formula  case  theory  remark  work function φ [eV]
CoSi2  (375) surface plane, CaF₂ structure, non-reconstructed, cut off-axis from (111), complete Si–Co–Si sandwich atop each terrace, step-edge termination with the next-to-lowest PBEsol energy midway between the Si-rich and Co-rich limits, fewest neighbors on Si (5), no excess of either element  PBEsol  not checked against measurements  4.92